Computed values

Q: What does r2SCAN meta-GGA give for a neutral Au vacancy (site 2 of 3) in Pd6Au5Al in Immm (24-atom cell)?
A: The density of states within about 0.4 eV of the Fermi level is 0.410 states/eV per atom.

Q: What does r2SCAN+rVV10 give for tetragonal MnPt<sub>7</sub>Si<sub>2</sub> (100) in I4/mmm, tetragonal (7.9 Å film) (remark: not the ground state)?
A: The density of states within about 0.2 eV of the Fermi level is 0.552 states/eV per atom, the spin polarisation near the Fermi level is -5.79 % and the largest spin moment on one atom is 4.369 μB.